Computed values

Crystal, Space group, Case, Theory, Remark, Result
amorphous In-Zn oxide (In:Zn = 5:1), -, "In atom (bonded to 5 O; 3.90 Å from the defect) at an O vacancy holding two H (charge 0; as two H on metals; the missing O was bonded to 3 In; nearest metals In at 2.0 Å, In at 2.1 Å, In at 2.2 Å, In at 3.3 Å and Zn at 3.3 Å)", r2SCAN, not checked against measurements; a learned potential made the glass; with the core hole its sign may differ, "initial-state In 1s core-level shift (CLS) from the mean In binding energy in the defect-free film 0.24 eV; ΔE_B(In 1s, initial state) with respect to the same site in the defect-free cell -0.01 eV"
zirconium disilicide, Cmcm, "suspended 0.93 nm diameter [001]-oriented nanowire, modeled as a periodic Zr5Si10 cell of 15 atoms", r2SCAN, "not checked against measurements; partly reconstructed from the ideal cut; magnetic here, unlike the bulk, perhaps spuriously", energy per atom relative to the bulk crystal at 0 K 0.889 eV atom⁻¹; excess energy per unit nominal surface area at 0 K 1.99 J m⁻²
"calcium-doped Hf0.25Zr0.75O2 in the polar Pca2_1 phase, Ca on 6.25% of cation sites with compensating V_O on 3.12% of O sites", -, "0 GPa, Zr23Hf7Ca2O62 quasirandom supercell, single configuration, single domain, 1-axis on the long axis, 3-axis on the polarization vector as defined from cubic fluorite", HSE06, not checked against measurements, C44 82 GPa; C55 68 GPa; C66 101 GPa
CHCCO_ads on rhodium (100), -, -, optB88-vdW//rev-vdW-DF2, the same calculation in rev-vdW-DF2 missed its lab check, E_f [CH4(g)/H2O(g)/H2(g) reference] 3.38 eV
H adatom on Al-terminated Al3Ta(110) at an H precoverage of 21.5 nm⁻², -, cell cross-section 1.4 nm^2, rev-vdW-DF2, "the layer rearranges into a higher form than its reference, and a lower one may exist; the layer is metastable", "shortest H-Al distance (adsorbate H, surface Al) 1.77 Å"
amorphous Ga-Zn oxide (Ga:Zn = 1:1), -, "O atom (neighbours Ga at 1.81 Å (which has 4 O), Ga at 1.82 Å (4 O), Zn at 2.03 Å (5 O)), defect-free, quenched sample 5, 1 eV broadening, energy scale calibrated to ZnO's measured peak", r2SCAN with half a core hole, not checked against measurements; a learned potential made the glass, O K-edge peak absorption cross section (single peak) 1.29 Mb
"α-quartz SiO2(10-10) with 7.6 vicinal silanols per nm², after adsorbing 6.1 HCl per nm²", -, "removal of one surface atom as H2O(g), 1.31 nm^2 surface supercell", rev-vdW-DF2//r2SCAN+rVV10, not checked against measurements; an upper bound, "removal energy at the easiest site found, with any ligands taken from the surface 0.92 eV"
Cl-for-OH exchanged Si(111) (5.2 per nm²) starting from one OH on every top Si, -, "reaction OH(surface) + HCl(g) → Cl(surface) + H2O(g), 1.15 nm^2 surface supercell", RPBE//r2SCAN+rVV10, r2SCAN+rVV10 missed its lab check on metals, mean ΔE_rxn from zero up to this coverage -0.11 eV; mean reaction energy between 2.6 nm⁻² and this coverage -0.07 eV
YAG (yttrium aluminium garnet), Ia-3d, "aluminum-site bismuth, 16a site, 6-fold coordinated by O, average neighbour distance 1.92 Å, with elemental reservoirs", HSE06, not checked against measurements, "defect formation energy E^f for a mid-gap Fermi level 7.52 eV; lowest-formation-energy charge state at midgap 0.00 e; E_f(q = +2, E_F = E_VBM) 2.52 eV; E_f(q = 0, E_F = E_VBM) 7.52 eV"
MgO, Fm-3m, "Ni on Mg's site, net spin 1 μB at charge +1 and 2 μB at charge 0", HISS, "the carrier changes its orbital on the way; such barriers missed their lab check, and real ones can be far lower", hole capture barrier from Marcus theory (initial charge state 0) 0.02 eV
t-Hf0.5Zr0.5O2:K (P42/nmc) with 6.25% K on the cation sublattice and 4.69% charge-compensating V_O on the O sublattice, -, "cell and ions relaxed to zero stress, single Hf15Zr15K2O61 SQS cell", r2SCAN+rVV10, "the tetragonal cell is distorted, and is tetragonal only on average", effective coordination of K atoms 6.9; average bond length l_av of K 2.569 Å; effective coordination of Hf atoms 6.5; average bond length l_av of Hf 2.126 Å; effective coordination of Zr atoms 6.6; average bond length l_av of Zr 2.145 Å
one Y atom incorporated in the a-SiC:H network with 42% H, -, averaged over cells with only the lowest-energy site of each counted, HSE06 on r2SCAN geometries, "not checked against measurements; the glass is a bond-switching model; a charge between them is left out, as it didn't stay on the guest", (+/3+) charge transition level above the VBM 0.17 eV
gas-phase silylation Ir(cod)Cp + SiH4 → Ir(SiH3)(cod) + CpH, -, "cod: 1,5-cyclooctadiene", r2SCAN-D4//ωB97X-D3(BJ), not checked against measurements; a lower saddle may exist, enthalpy of the singlet transition state for step 1 of 2 relative to the separated reactants at 298 K 89.5 kJ/mol
bare monoclinic HfO2(-111), -, "band of the antisymmetric Mo-F stretch of F bonded to Hf and Mo (one mode per cell) at the reacting site after the step MoF6 → MoF5* + F*, 1.3 nm² cell", PBEsol, "not checked against measurements; other bonds also changed, which the equation doesn't show; the product may have lower forms; less sure, as it couples to atoms that were held; rough, from few k-points", sum of the two in-plane components of the infrared intensity per cell 91 km/mol
second transition state in the aqueous cleavage of the Si-Si bond of SiF-Si across the dimer of a nine-atom cage cut from Si(100) and capped with H (a cluster model of silicon) by water, -, "3 further explicit waters, in pure water, associative path; at this point: Si-Si breaks", ωB97M-V/SMD//B3LYP-D4, -, Wiberg bond index of the Si–Si bond to the leaving group 0.20; partial charge on the central Si from IAO population analysis 1.04 e; IAO charge q(Si) of the leaving atom -0.40 e
wet-chemical oxidation of SiGe by aqueous H2O2 as modeled at the Ge-Ge bond of the Ge(GeH3)(SiH3)(OH)-GeH3 cluster, -, "extra explicit H2O: 3, etchant: 1 mol/L, mechanism: one-step oxidation", PBE0-D3(BJ)/SMD//B3LYP-D4, this method missed its lab check; another saddle is lower in this method; a lower path may exist; ωB97M-V's barriers for Ge and SiGe are far above those from measured etch rates, "activation free energy at 25 °C (largest rise from the reactants or any earlier minimum) 141.4 kJ/mol; log₁₀(k_TST/s⁻¹) per bond (25 °C, [etchant] = 1 M) -12.0"